DFT results

* tetragonal Fe-Ni-Ir compound Fe₂NiIr [I4/mmm], 193Ir Mössbauer spectrum: r2SCAN isomer shift against Ir metal (Ir) 1.04 mm/s
* hexagonal C₂GeTa₃ [P6₃/mmc]: r2SCAN permittivity at 633 nm (ε1) -5.5, permittivity at 633 nm (ε2) 23